Simulation summary

compound	symmetry	case	theory	remark	result
wurtzite GaN	-	Be-Si pair (Be(Ga)–Si(Ga)), charge 0, atom: Be with 4 N at 1.77 to 2.02 Å, part of the defect	PBEsol ΔSCF on r²SCAN geometries	such values missed their lab check, which had only other elements	core-level Be 1s binding-energy shift (relative to Be on Ga's site at charge -1) 0.60 eV
C	Fd3̄m, No. 227	Be-Mg pair (Be(C)–Mg(C)), charge -2, atom: Be with 6 C at 1.61 to 1.95 Å and 1 Mg at 1.92 Å, part of the defect	r²SCAN ΔSCF	such values missed their lab check, which had only other elements; one k-point can split like atoms by about 0.3 eV	core-level Be 1s binding-energy shift (relative to Be on C's site at charge -2) 4.32 eV
beta-Ga2O3	C2/m	Be on Ga's site next to interstitial Li, charge 0, on the Ga site with 4 O at 1.84 to 1.87 Å, atom: Be with 3 O at 1.55 to 1.59 Å and 1 Li at 2.27 Å, part of the defect	HSE06 ΔSCF on r²SCAN geometries	such values missed their lab check, which had only other elements	core-level Be 1s binding-energy shift (relative to Be on Ga's site at charge -1) 0.52 eV
h-BN	P6₃/mmc, No. 194	Be-vacancy pair (Be(B)–V(N)), at the measured lattice, charge -2, atom: Be with 2 N at 1.60 Å and 2 B at 2.10 Å, part of the defect	r²SCAN ΔSCF	such values missed their lab check, which had only other elements	core-level Be 1s binding-energy shift (relative to Be on B's site at charge -1) 0.13 eV